GFN1-xTB (tight binding) predicts that orthorhombic C (carbon) (Fmmm, No. 69) (+4.5% shear strain between [010] and [001]) has an energy relative to the unstrained cell of -0.035 meV/atom and a shear stress of -0.024 GPa.
PBEsol gives cubic barium zirconate (-2.4% uniaxial strain along [001]) an energy relative to the unstrained cell of 8.533 meV/atom and a uniaxial stress, positive in tension of -7.802 GPa.
PET-OMat-S (machine-learned potential) gives trigonal ordered Hg₀.₂₅Zn₀.₇₅S (P3m1, No. 156) (-1.5% biaxial strain in the (0001) plane) an energy relative to the unstrained cell of 3.716 meV/atom and a mean in-plane stress, positive in tension of -1.871 GPa.
PBEsol gives monoclinic PbPdCo₂O₄ (P2/m, No. 10) (+1.5% uniaxial strain along [010]) an energy relative to the unstrained cell of 1.990 meV/atom and a uniaxial stress, positive in tension of 3.860 GPa.
PET-OMat-S (machine-learned potential) gives trigonal ZrTa₅C₆ (P3̄m1, No. 164) (-2% biaxial strain in the (0001) plane) an energy relative to the unstrained cell of 15.91 meV/atom and a mean in-plane stress, positive in tension of -11.42 GPa.
PET-OMAD-S (machine-learned potential) gives monoclinic In₄BP₅ (Cm, No. 8) (+2% biaxial strain in the (001) plane, other dimensions held) an energy relative to the unstrained cell of 8.715 meV/atom and a mean in-plane stress, positive in tension of 3.029 GPa.
PBEsol gives trigonal CsW₃Cl₉ (P3̄, No. 147) (+1.6% biaxial strain in the (0001) plane, other dimensions held) an energy relative to the unstrained cell of 0.435 meV/atom and a mean in-plane stress, positive in tension of 0.312 GPa.
PBE predicts that Cd5ZnSSe5 (Pm) (+3.6% uniaxial strain along [010], other dimensions held) (remark: doubtful) has an energy relative to the unstrained cell of 6.969 meV/atom.
EAM (force field) gives cubic Fe₇Ni (Im3̄m, No. 229) (-1.5% uniaxial strain along [110]) an energy relative to the unstrained cell of 1.613 meV/atom and a uniaxial stress, positive in tension of -2.906 GPa.
PBE predicts that rhombohedral perovskite cesium germanium bromide (+2% biaxial strain in the (0001) plane, other dimensions held) has an energy relative to the unstrained cell of 1.744 meV/atom and a mean in-plane stress, positive in tension of 0.370 GPa.
Tersoff (force field) gives monoclinic ordered Ge₀.₂Si₀.₈ (C2/m, No. 12) (+3% uniaxial strain along [010]) an energy relative to the unstrained cell of 8.134 meV/atom and a uniaxial stress, positive in tension of 4.261 GPa.
PET-OMat-S (machine-learned potential) predicts that monoclinic PtNi₃SiGe₃ (Pm, No. 6) (-1.2% biaxial strain in the (001) plane) has an energy relative to the unstrained cell of 2.598 meV/atom and a mean in-plane stress, positive in tension of -2.478 GPa.